{"compound": "Li4GaCr3O8", "space_group": "P2/m", "method": "r²SCAN+U", "hole mass along the a-axis [m0]": 3.6, "hole effective mass perpendicular to the ab plane [m0]": 20, "hole effective mass along [010] [m0]": 32}
{"compound": "K5AmO6", "space_group": "C2/m", "method": "r²SCAN", "hole mass along the a-axis [m0]": 6.5, "hole effective mass perpendicular to the ab plane [m0]": 10, "hole effective mass along [010] [m0]": 23}
{"compound": "C₁₆H₁₄BaO₈", "space_group": "C2/c", "method": "r²SCAN+rVV10", "hole mass along the a-axis [m0]": 11, "hole effective mass along [010] [m0]": 15, "hole effective mass perpendicular to the ab plane [m0]": 34}
{"compound": "Cu[B(OH)4]Cl", "space_group": "P4/n", "method": "r²SCAN", "hole effective mass in the ab plane [m0]": 12, "hole effective mass along the c axis [m0]": 0.75}